## D513 Ni2Al3(11-20) with one adsorbed Cl atom per cell, 135 Å² surface cell
DFT (r2SCAN) results
mean Al-Cl bond length between added atoms and the substrate: 2.21 Å
mean Ni-Cl bond length between added atoms and the substrate: 2.43 Å

## reaction Ru(chd)* → Ru* + chd* on Al-terminated RuAl(100) precovered with 9.3 Al per nm², 1.07 nm² cell, chd: 1,3-cyclohexadiene
harmonic transition-state theory on r2SCAN+rVV10//rev-vdW-DF2 results
remark: the same calculation in rev-vdW-DF2 missed its lab check on clean surfaces' barriers; only an estimate, as no saddle converged
log10 of the forward rate constant in s⁻¹ (200 °C): -9.6
log10 of the forward rate constant in s⁻¹ (300 °C): -5.5
log10 of the forward rate constant in s⁻¹ (400 °C): -2.6
log10 of the backward rate constant in s⁻¹ (300 °C, per site at unit coverages): 2.9

## amorphous indium gallium zinc oxide (In:Ga:Zn = 1:2:1 in atomic ratio) with interstitial oxygen, at a site where it rests at charge 0 as a peroxide ion, with O bonded to Ga at 1.91 Å, Ga at 2.11 Å, and O bonded to Ga at 1.95 Å, Zn at 2.03 Å, Fermi level at the conduction band minimum, against ½O2
hybrid DFT (HSE06) results
remark: a learned potential made the glass; not checked against measurements, and a related check on crystals missed; a single hole may be bound too weakly; one site in one model; includes a lasting rearrangement of the glass
formation energy (charge -1): 0.39 eV

## Rh on Mo's site in free-standing monolayer 2H-MoSe2
r2SCAN+rVV10 results
remark: not checked against measurements
formation energy when neutral (from fcc Rh and bcc Mo): 3.03 eV

## N on O's site in amorphous In-Ga-Zn oxide (In:Ga:Zn = 2:2:1), at an O site originally bonded to Ga at 1.79 Å, In at 2.10 Å, In at 2.12 Å
DFT (r2SCAN) results
remark: a learned potential made the glass; not checked against measurements, and a related check on crystals missed; one site in one model
transition level above valence band (+1/-1): 0.73 eV

## clean monoclinic ZrO₂(-111), reaction Hf(NEtMe)4 → Hf(NEtMe)3* + NEtMe* (dissociative adsorption), 1.33 nm² cell
r2SCAN+rVV10 results
remark: crowded by its periodic images
Bader charge of the reacting Zr atom at the transition state: 2.62 e
Bader charge of the reacting O atom at the transition state: -1.33 e
Bader charge of the reacting Hf atom at the transition state: 2.50 e
Bader charge of the reacting N atom at the transition state: -1.23 e

## β-silicon nitride (P6₃/m), (C_Si + C_N) complex, charge -1, Cs symmetry
HSE06 at r2SCAN's lattice results
remark: further local modes may be missing
bond length C-C (at the defect): 1.368 Å

## gas-phase ion-pair formation e⁻ + Cu(OEt) → Cu⁻ + OEt⁺ (rearranged) + e⁻
r2SCAN-D4//ωB97X-D3(BJ) results
remark: not checked against measurements
thermochemical threshold energy at 0 K: 7.68 eV

## the reaction CH3C(CH)(CH2)NH2* → CH3C(C)(CH2)NH2* + H* on Mo/N-terminated β-Mo2N(001)
RPBE//rev-vdW-DF2 results
remark: not checked against measurements
reaction energy (each species adsorbed separately): -0.17 eV

## gas-phase dissociative electron attachment e⁻ + AlBr3(NHMe2) → AlBr2(NHMe2) + Br⁻
ωB97M-V//ωB97X-D3(BJ) results
remark: not checked against measurements
thermochemical threshold energy at 0 K: 1.42 eV

## Mo(110), with half a layer of O in threefold hollows (2×1), C atom (in C2H6Al; bonded to 3 H and Al; one of 2 alike) of reacted AlMe3 (split into C2H6Al (on O) and CH3 (on Mo)), coverage 0.89 per nm²
PBEsol ΔSCF on r2SCAN+rVV10 geometries results
remark: its lab check passed, but had no case like this; other products may be lower
core-level C 1s binding energy (from the Fermi level, calibrated to one measured line): 283.31 eV

## Ru(0001) with 1.0 F per nm² on its terrace, etch step *RuO3 + *F → RuO3F(g) (the Ru is an adatom, and takes F from the terrace), 1.01 nm² cell
r2SCAN+rVV10 results
remark: not checked against measurements; a structure isn't fully relaxed
reaction energy (to the adsorbed product in its lowest form found): 0.33 eV

## Cl on the Si sublattice at the Σ5 (310)[001] symmetric tilt GB of NiSi₂ with the fluorite structure, substituting for Si 0.2 Å from the boundary plane, one solute atom per 0.92 nm²
DFT (r2SCAN) results
remark: not checked against measurements
segregation energy from a substitutional site in bulk NiSi2 (negative if bound): -1.76 eV

## decomposition of surface-bound CHCCHC to 2 surface-bound CHC fragments on the Ir(211) facet
harmonic transition-state theory on RPBE//rev-vdW-DF2 results
log10 of the forward rate constant in s⁻¹ (200 °C): -0.1
log10 of the forward rate constant in s⁻¹ (300 °C): 2.3
log10 of the forward rate constant in s⁻¹ (400 °C): 4.1
log10 of the backward rate constant in s⁻¹ (300 °C, per site at unit coverages): -6.7

## gas-phase dissociative ionization e⁻ + nPr → CH3CH2CH + H⁺ + 2 e⁻, parent molecule: propyl radical
ωB97M-V//ωB97X-D3(BJ) results
remark: not checked against measurements; a ground state's spin is unsure
thermochemical threshold energy at 0 K: 18.06 eV

## amorphous In-Ga mixed oxide with a molar In-to-Ga ratio of 1:5, Ga atom (neighbours O at 1.96, 2.02, 2.04, 2.06 and 2.23 Å; H at 1.61 Å; nearest metal Ga at 2.99 Å; 1.61 Å from the defect) at interstitial H (charge -1; as H on metal; nearest metals Ga at 1.6 Å, Ga at 2.6 Å, Ga at 3.1 Å, Ga at 3.2 Å and Ga at 3.3 Å)
HSE06 ΔSCF on r2SCAN geometries results
remark: not checked against measurements; a learned potential made the glass; usually not the lowest form at this charge; without the cell's charged background, about 0.2 eV higher per unit of positive charge
core-level Ga 2p binding-energy shift (relative to its element's mean in the defect-free film): -0.49 eV

## an isolated pair of neutral F and Cr atoms, lowest electronic state found, spin-unrestricted
scalar-relativistic r2SCAN results
expectation value of S² (0.4 Å apart): 0.78
expectation value of S² (0.45 Å apart): 0.78
expectation value of S² (0.5 Å apart): 0.75
expectation value of S² (0.6 Å apart): 0.75
expectation value of S² (0.7 Å apart): 0.75
expectation value of S² (0.8 Å apart): 0.75

## non-crystalline TiO₂ with 4.1 surface OH groups per square nanometer, reaction HfCl4 → HfCl4* (between the inhibitors) at a full inhibitor layer of trimethoxy(propyl)silane (bound by Si(nPr)(OMe)3 + H* → SiC5H13O2* + CH4O; 2.0 per nm²), 1.46 nm² cell
optB88-vdW//r2SCAN+rVV10 results
remark: not checked against measurements; one patch of a glass that a learned potential made; the top may be a constrained point on the way into the layer
transition-state energy (relative to the separated reactants): -0.59 eV
activation barrier (from the adsorbed state): 0.86 eV

## α-cristobalite SiO₂(101) with 4.9 single Si-OH groups per nm², reaction O-InMe2* + O3 → O-InMe(OOOMe)* (oxidant's insertion; following O-H* + InMe3 → O-InMe2* + CH4; the grafted In is bonded to one O and one OH of the surface), 1.63 nm² cell
transition-state theory on ωB97M-V//r2SCAN+rVV10 results
remark: not checked against measurements; one determinant describes ozone poorly
log10 of the rate of crossing the barrier in s⁻¹ (from the gas at 1 Torr, per free site, 400 °C): 4.8

## rhombohedral indium gallium zinc oxide (ZnInGaO₄) (R3m), point defect Ce_Ga
r2SCAN with HSE06 band edges results
remark: a further charge may be stable; not checked against measurements
highest stable charge: 1 e
lowest stable charge: 0.00 e

## c-silicon, (Cᵢ + Pt_Si) complex, charge -1, spin 1/2, about Cs symmetry, nucleus: C with 3 Si at 1.81 to 1.87 Å, part of the defect and with the most spin
hybrid DFT (HSE06) results
isotropic ¹³C hyperfine coupling a: 59.1 MHz
axial ¹³C hyperfine coupling b (A∥ = a + 2b): 50.9 MHz
net spin on the atom (in its Voronoi cell): 0.593 electrons
net s spin on the atom (in its PAW sphere): 0.018 electrons
net p spin on the atom (in its PAW sphere): 0.291 electrons

## pristine Cu(111), reaction C2H5S* + H2O → EtSH + OH* at a full inhibitor layer of ethanethiol (bound by EtSH → C2H5S* + ½ H2; 6.1 per nm²), 1.48 nm² cell, gas at 10 Pa
transition-state theory on rev-vdW-DF2//r2SCAN+rVV10 results
remark: r2SCAN+rVV10 missed its lab check on layers' densities and losses
Arrhenius activation energy of desorption of the gaseous product (250 °C): 0.72 eV
log10 of the rate constant of desorption of the gaseous product in s⁻¹ (250 °C): 10.5

## amorphous indium gallium zinc oxide (In:Ga:Zn = 2:1:2 in atomic ratio) with interstitial oxygen, charge 0, as a peroxide ion, with O bonded to Zn at 2.10 Å, In at 2.20 Å, In at 2.21 Å, and O bonded to In at 2.28 Å, In at 2.41 Å, In at 2.51 Å
DFT (r2SCAN) results
remark: a learned potential made the glass
O-O bond length: 1.474 Å
highest harmonic wavenumber of the defect's atoms, with the host held: 840 cm-1
mean Bader charge of that O: -0.72 e

## pseudomorphic Nb/Rh(100), 3 monolayers
r2SCAN+rVV10 results
work function: 4.72 eV
shortest distance from the first layer to substrate Rh: 2.80 Å
Bader charge per atom of the first layer: 0.47 e
magnitude of the top layer's Hirshfeld spin moment per atom: 0.00 μB
top layer's d-band centre relative to the Fermi level: 0.86 eV